Computed values

[DFT (r2SCAN)] FePd15Se32 [P-1], (1-11) surface: surface energy γ = 0.61 J m-2
[DFT (r2SCAN)] Nd2Fe4Rh13 intermetallic [R3m, rhombohedral]: formation energy = -0.24 eV atom⁻¹
[DFT (r2SCAN)] LaY15Si16 [Cmm2], dilute La solute: dopant solution energy = -1.09 eV, dopant solution energy at the solubility limit = 0.33 eV, dopant relaxation volume = 8.7 Å³, vacancy–solute binding energy E_b = 0.14 eV
[r2SCAN+U] BaLa8CoSi6O26 [P3, trigonal], interstitial copper (Cu_i) (remark: with the framework broken): binding energy for single-Cu insertion = -2.16 eV
[DFT (r2SCAN)] BaAg2Te2 [Pnma], (210) surface: VBM depth below vacuum = 4.74 eV
[DFT (r2SCAN)] lead dysprosium copper selenide PbDyCuSe3 [Pnma, orthorhombic]: formation energy = -1.19 eV atom⁻¹
[r2SCAN+rVV10] sodium tin telluride NaSn2Te3 [Pnma, orthorhombic]: bulk modulus = 31 GPa
[r2SCANh] La7Ti8RuSb8O48 [C2, monoclinic]: maximum magnetic moment on an individual atom = 2.05 μ_B, volume magnetization μ_0M = 0.04 T
[DFT (r2SCAN)] Ti4TaGe3 [I4/mcm], (001) surface: E_vac − E_F = 3.80 eV
[G₀W₀@r2SCAN] CdAl4Sb4S [R3m]: theoretical G₀W₀ quasiparticle band gap = 1.56 eV
[the study of a defect (r2SCAN+rVV10, against HSE06's band edges)] Mg3HgTe4 [P-43m], interstitial Fe: formation energy of the defect with the Fermi level at mid-gap, under growth conditions that favour it = 1.47 eV, formation energy of the interstitial with the Fermi level at midgap, referenced to the pure element = 1.47 eV
[r2SCAN+rVV10] Sr3Sn2Se7 [P21/c]: volumetric mass density = 4.93 g cm⁻³, energy above the convex hull of competing phases = 39 meV/atom, cohesive energy per atom = 4.02 eV atom⁻¹